Computed values

1. cubic germanium (Ge) in Fd$\bar{3}$m, cubic, Ti dopant on the Ge lattice site at the Shockley partial with 90° between its line and Burgers vector, Burgers vector 1/6⟨112⟩, line along ⟨110⟩, glide plane (111), core structure: glide set, with the single-period reconstruction, one defect per 16.1 Å of line: r²SCAN (remark: not checked against measurements) ε(0/-1) − E$_{VBM}$,bulk at the core 0.16 eV
2. pristine Cu(111), C atom (bonded to 4 C) of intact adsorbed dicobalt hexacarbonyl tert-butylacetylene, coverage 0.67 per nm²: r²SCAN+rVV10 (remark: partly dissociated, with a bond stretched by over 18%) shortest C–C bond 1.53 Å, longest C–C bond length 1.56 Å, height above the topmost non-hydrogen atom of the adsorbate-free surface 3.2 Å
3. hafnon (hafnium orthosilicate), substitutional Mn on the Hf site, net spin 5 μB at charge +2 and 4 μB at charge +1: HSE (remark: the spin is unsure; one vibration describes it poorly; from an extrapolated curve; such barriers missed their lab check, and real ones can be far lower) non-radiative hole-capture barrier by Marcus theory, starting from charge state +1 0.24 eV
4. free-standing wurtzite (P6_3mc) ZnO(0001) slab with 6 cation layers, 2×2 cell, with 1 × (O²⁻ added on the positive face and O²⁻ taken off on the negative face) per 36 Å² cell: r²SCAN+rVV10 (remark: not checked against measurements) interlayer relaxation between cation layers 1 and 2 relative to the bulk (numbered from the positive polar surface) 0.2 %, interlayer relaxation between cation layers 2 and 3 relative to the bulk (numbered from the positive polar surface) 0.1 %, interlayer relaxation between cation layers 3 and 4 relative to the bulk (numbered from the positive polar surface) 0.3 %, interlayer relaxation between cation layers 4 and 5 relative to the bulk (numbered from the positive polar surface) 0.3 %, interlayer relaxation between cation layers 5 and 6 relative to the bulk (numbered from the positive polar surface) 0.3 %
5. wz-AlN:Ca,Si with 16.7% Ca and 16.7% Si as percentages of all cation sites, (0001) film at +3% biaxial strain, one quasi-random Al32Ca8Si8N48 cell, lowest unconstrained path found for polarization reversal in 48 formula units: HSE06 on r²SCAN+rVV10 geometries calculated E$_{gap}$ (at the transition state) 3.50 eV
6. reaction N2H4* → 2 NH2* on Rh(111) precovered with 1.3 hfac per nm², 1.57 nm² cell, hfac: hexafluoroacetylacetonate: RPBE//rev-vdW-DF2 (remark: any barrier to entering the layer is left out) transition-state energy referenced to the vapour-phase reactant -0.50 eV
7. 4-atom Cu cluster adsorbed on Cl-passivated Si(100)-2×1, one Cl bonded to every dimer atom, lowest form found, unreacted with the surface: HSE06+D3(BJ)//r²SCAN+rVV10 (remark: the same calculation in r2SCAN+rVV10 missed its lab check; an atom lies within the surface; includes the cost of raising sunken adatoms to the surface; rests on an intact structure that is metastable against reacting with the surface) −E$_{form}$ per atom of the adsorbed cluster, relative to isolated adatoms (positive = stable) 0.52 eV
8. single tungsten adatom on gold (111) subjected to 1.5% in-plane biaxial compression: transition-state theory on PBEsol with r²SCAN+rVV10's prefactor (remark: not checked against measurements; the adatom is metastable, as it's lower once it enters or rearranges the surface; only a scale, as the barrier is under 3 kT) single-path hopping rate in the most favorable direction at 25 °C 2.1e+11 s⁻¹, single-path hopping rate in the most favorable direction at 100 °C 3.2e+11 s⁻¹, single-path hopping rate in the most favorable direction at 250 °C 5.2e+11 s⁻¹, single-path hopping rate in the most favorable direction at 400 °C 6.7e+11 s⁻¹